Within HSE06-D3(BJ)//r2SCAN+rVV10, the reaction O-H* + Ru(PhEt)(Et-chd) → O-Ru(PhEt)(Et-chd·H)* (Ru(PhEt)(Et-chd) = (1-ethyl-1,4-cyclohexadiene)(ethylbenzene)ruthenium) at a full inhibitor layer of bis(dimethylamino)dimethylsilane (bound by SiMe2(NMe2)2 + H* → SiC4H12N* + C2H7N; 2.1 per nm²) on a-SiO₂ (4.1 OH/nm²) (supercell area of 1.45 nm²) (remark: not checked against measurements; a structure isn't fully relaxed; from a constrained structure, not a true saddle; includes a rearrangement of the surface; one patch of a glass that a learned potential made; the slab has a lower form) is found to have a transition-state energy relative to the separated reactants of 3.25 eV, an activation energy from the adsorbed state of 4.18 eV and a change in transition-state energy due to the inhibitor (inhibited − uninhibited, most favorable site on each) of 4.06 eV. Within HSE06-D3(BJ)//r2SCAN+rVV10, the reaction N-H* + Ti(NMe2)4 → N-Ti(NMe2)3* + HNMe2 (Ti(NMe2)4 = tetrakis(dimethylamido)titanium) at a full inhibitor layer of acetylacetone (enol) (bound by Hacac + NH2* → C5H7O2* + NH3; 3.4 per nm²) on non-crystalline Si₃N₄ with 4.3 surface NH₂ and 4.3 surface NH per square nanometer (supercell area of 1.16 nm²) (remark: not checked against measurements; from a constrained structure, not a true saddle; its edge-sharing tetrahedra may be unusually reactive; one patch of a glass that a learned potential made; the slab has a lower form) is found to have a transition-state energy relative to the separated reactants of 6.73 eV, an activation energy from the adsorbed state of 7.48 eV and a change in transition-state energy due to the inhibitor (inhibited − uninhibited, most favorable site on each) of 7.20 eV. The reaction Si-N + H2 → Si-H + H-N of one molecule with one Si-N bond in a-SiBCN containing 8 at.% H (Si₂₈B₂₄N₅₄C₈H₁₀ cell) (one typical site: 1.74 Å bond, attacked Si with 4 N neighbors, leaving N with 1 B and 2 Si neighbors, angles to the bond 116° and 121°) was studied in PBE0-D3(BJ) on r2SCAN+rVV10 geometries (remark: barely checked against measurements; the glass is a bond-switching model; other bonds change too; this glass's gap and easiest reactions may be those of defects; probably about 0.2 eV too low, to judge by coupled cluster on molecules; the attacked bond doesn't fully break), where its saddle-point energy (isolated molecule + pristine glass taken as zero) equals 2.06 eV and its activation energy relative to the molecule's lowest-energy state next to the bond equals 1.79 eV. Within optB88-vdW//r2SCAN+rVV10, the reaction [C2H5O]* + HfCl4 → Cl* + [C2H5O]HfCl3 at a full inhibitor layer of ethanol (bound by EtOH → C2H5O* + ½ H2; 4.7 per nm²) on bare Cu(111) (1.48 nm² cell) (remark: not checked against measurements; a lower path may exist; the top may be a constrained point on the way into the layer) is found to have a transition-state energy relative to the separated reactants of -0.15 eV. The reaction WCl5 → WCl4* + Cl* at a full inhibitor layer of acetic acid (bound by AcOH → C2H3O2* + ½ H2; 7.4 per nm²), less one molecule per cell, on bare W(110) slab (supercell area of 1.48 nm²) was studied in optB88-vdW//r2SCAN+rVV10 (remark: not checked against measurements; the inhibitors move aside, over an unknown barrier), where its transition-state energy relative to the separated reactants equals 0.62 eV and its ΔE_rxn (separated reactants → adsorbed products) equals -0.43 eV. The reaction RuO4 → RuO3* + O* at a full inhibitor layer of butyl(dimethylamino)dimethylsilane (bound by SiMe2(nBu)(NMe2) → SiC8H20N* + ½ H2; 1.9 per nm²), less one molecule per cell, on bare Ru(0001) slab (supercell area of 1.57 nm²) was studied in optB88-vdW//r2SCAN+rVV10 (remark: not checked against measurements; an unconfirmed saddle), where its transition-state energy relative to the separated reactants equals -4.78 eV and its change in transition-state energy due to the inhibitor (inhibited − uninhibited, most favorable site on each) equals -0.22 eV. Within r2SCAN on r2SCAN+rVV10 geometries, the reaction Si-N + H2 → Si-H + H-N of one molecule with one Si-N bond in a-SiOCN containing 11 at.% H (Si₄₀O₄₀N₁₈C₁₀H₁₄ cell) (one typical site, d(Si–N) = 1.73 Å, ∠Si–N–Si = 116° and 118° to this bond, attacked Si coordination 2 O + 1 N + 1 C, leaving N coordination 3 Si) (remark: barely checked against measurements; the glass is a bond-switching model; probably about 0.2 eV too low, to judge by coupled cluster on molecules; the attacked bond doesn't fully break) is found to have a saddle-point energy (isolated molecule + pristine glass taken as zero) of 2.74 eV and an activation energy relative to the molecule's lowest-energy state next to the bond of 2.79 eV. Within r2SCAN+rVV10, the reaction Si-H + H2O → Si-OH + H2 of one molecule with one Si-H bond in hydrogenated amorphous silicon carbon nitride (SiCN:H) with 21 at.% H (model composition Si₄₆N₃₂C₂₆H₂₈) (one representative 1.46 Å bond, attacked Si coordinated by 1 H and 3 N, leaving H by 1 Si) (remark: barely checked against measurements; the glass is a bond-switching model; this glass's gap and easiest reactions may be those of defects; probably about 0.2 eV too low, to judge by coupled cluster on molecules) is found to have a saddle-point energy (isolated molecule + pristine glass taken as zero) of 1.64 eV. The reaction O-H* + Hf(NMe2)4 → O-Hf(NMe2)3* + HNMe2 (Hf(NMe2)4 = tetrakis(dimethylamido)hafnium) at a full inhibitor layer of ethanol (bound by EtOH + OH* → C2H5O* + H2O; 5.9 per nm²) on a-HfO₂ (6.7 OH/nm²) (supercell area of 1.19 nm²) was studied in r2SCAN+rVV10 (remark: not checked against measurements; a lower path may exist; from a constrained structure, not a true saddle; one patch of a glass that a learned potential made), where its transition-state energy relative to the separated reactants equals 3.23 eV, its activation energy from the adsorbed state equals 4.07 eV and its change in transition-state energy due to the inhibitor (inhibited − uninhibited, most favorable site on each) equals 5.28 eV. The reaction O-H* + Hf(NO3)4 → O-Hf(NO3)3* + HNO3 on hydroxylated monoclinic ZrO₂(1̄11) with 4.5 bridging OH nm⁻² (supercell area of 1.33 nm²) was studied in HSE06-D3(BJ)//r2SCAN+rVV10 (remark: r2SCAN+rVV10 missed its lab check on barriers; a higher saddle may lie on the way; a lower path may exist; the saddle may be that of another motion), where its transition-state energy relative to the separated reactants equals -2.06 eV. Within rev-vdW-DF2 on r2SCAN+rVV10 geometries, the reaction Si-O + HF → Si-F + H-O of one molecule with one Si-O bond in Si₄O₅N₂ (amorphous) (for a single site chosen for its low-energy product, bond length 1.65 Å, the Si under attack bound to 2 O and 2 N and the departing O to 2 Si at 91° to that bond) (remark: barely checked against measurements; a learned potential made the glass; probably about 0.2 eV too low, to judge by coupled cluster on molecules; the attacked bond doesn't fully break) is found to have a saddle-point energy (isolated molecule + pristine glass taken as zero) of 0.49 eV and an activation energy relative to the molecule's lowest-energy state next to the bond of 0.50 eV. The reaction MoCl5 → MoCl4* + Cl* at a full inhibitor layer of hexafluoroacetylacetone (enol) (bound by Hhfac → C5HO2F6* + ½ H2; 2.8 per nm²) on clean TiN(100) (supercell area of 1.78 nm²) was studied in r2SCAN+rVV10 (remark: not checked against measurements; an unconfirmed saddle), where its transition-state energy relative to the separated reactants equals -0.02 eV and its change in transition-state energy due to the inhibitor (inhibited − uninhibited, most favorable site on each) equals 5.61 eV.